Q: What does PET-MAD-S 1.6 (machine-learned potential) give for La2YCd3 [P-3m1]?
A: The shear modulus (Hill average) is 17.18 GPa, the Young's modulus (Hill average) is 46.43 GPa, the highest zone-centre vibration of the computed cell is 117.2 cm⁻¹, the energy of mixing from LaCd and YCd in the Pm-3m structure is 12 meV/atom, the Poisson's ratio (Hill average) is 0.351 and the longitudinal speed of sound in a polycrystal is 3.324 km/s.

Task: estimate the GGA-PBEsol result for MnFe [P-6m2].
Answer: elastic constant C13 172.5 GPa, elastic constant C33 638.2 GPa, elastic constant C44 183.6 GPa, Poisson's ratio (Hill average) 0.261, longitudinal speed of sound in a polycrystal 7.841 km/s and transverse speed of sound in a polycrystal 4.460 km/s

Task: estimate the HSE06+D3(BJ) result for C2H3AgClN [P2_1/m] (P = 4.5 GPa).
Answer: lowest optical phonon at the zone centre (negative if imaginary) 37.01 cm⁻¹

Q: What does GGA-PBEsol give for Sc2CdGa3 [P3m1]?
A: The density of states within about 0.2 eV of the Fermi level is 0.431 states/eV per atom, the shear modulus (Hill average) is 53.77 GPa, the Young's modulus (Hill average) is 133.2 GPa, the elastic constant C11 is 158.6 GPa, the elastic constant C12 is 70.24 GPa and the elastic constant C13 is 45.80 GPa.

Task: estimate the PET-OMat-S (machine-learned potential) result for Ge5SSe3Te [R3m].
Answer: lowest optical phonon at the zone centre (negative if imaginary) 34.51 cm⁻¹

Task: estimate the M06-SX result for Sc2SSe2 [Immm].
Answer: calculated smallest direct gap 2.139 eV

Q: What does MS-PBEl give for HfZr2N [C2]?
A: The density of states within about 0.2 eV of the Fermi level is 0.515 states/eV per atom.

Q: What does DD-RSH-CAM give for NaScAs2O7 [C2]?
A: The calculated band gap is 8.2 eV.

Q: What does SevenNet-0 (machine-learned potential) give for Pb4GeSn3 [Cmm2] (remark: without LO-TO splitting)?
A: The top optical phonon is 178 cm⁻¹.

Q: What does r²SCAN give for Cd2ZnSeTe2 [I-4m2] (+3.6% shear strain between [001] and [100])?
A: The lowest optical phonon at the zone centre (negative if imaginary) is 40.66 cm⁻¹.

Task: estimate the GGA-PBEsol result for Sc4In2AsTe [Cmmm].
Answer: elastic Debye temperature 206.8 K

Q: What does r²SCAN give for Al5N2As3 [R3m] (P = 3 GPa) (remark: doubtful: two programs disagree under PBEsol)?
A: The lattice constant c is 45.02 Å.

Q: What does r²SCAN+rVV10 give for PtAu [R-3m]?
A: The density of states within about 0.2 eV of the Fermi level is 0.527 states/eV per atom and the mean Fermi velocity is 7.055 10⁵ m/s.

Task: estimate the DSH result for Mg3Zn2O5 [C2/m] (+1.5% biaxial strain in the (010) plane).
Answer: calculated smallest direct gap 6.136 eV

Task: estimate the r²SCAN+rVV10 result for MgPb2SnTe2S2 [P2/m].
Answer: volume 28 Å³ per atom

Task: estimate the rVV10 result for PS [C2/c] (P = 2 GPa) (remark: without LO-TO splitting).
Answer: top optical phonon 441 cm⁻¹

Task: estimate the HSE result for Mg4SSe3 [Pm-3m] (uniaxial [110] strain of +1.6%).
Answer: calculated smallest direct gap 2.666 eV

Task: estimate the optB88-vdW result for ScPd2Cu [I4/mmm].
Answer: density of states within about 0.2 eV of the Fermi level 0.316 states/eV per atom and mean Fermi velocity 6.657 10⁵ m/s

Q: What does PBEsol+D3 give for SeOF2 (selenium oxydifluoride) [P2_1/m]?
A: The calculated smallest direct gap is 4.171 eV.

Task: estimate the MACE-MPA-0 (machine-learned potential) result for VInO2 [R-3m].
Answer: elastic constant C44 38.99 GPa, Poisson's ratio (Hill average) 0.309, longitudinal speed of sound in a polycrystal 5.698 km/s, transverse speed of sound in a polycrystal 2.997 km/s and elastic Debye temperature 416.7 K

Q: What does HSEsol give for La2Cu2GeGa [P-6m2]?
A: The density of states within about 0.2 eV of the Fermi level is 0.460 states/eV per atom.

Q: What does LDA give for Ta2NbMoS8 [Pmm2]?
A: The density of states within about 0.4 eV of the Fermi level is 0.570 states/eV per atom.

Q: What does HSE give for Pd2InTi [P4/mmm]?
A: The calculated band gap is 0.0 eV.

Task: estimate the HSE result for SrGe2Bi [P4/mmm] (remark: doubtful).
Answer: mean Fermi velocity 6.245 10⁵ m/s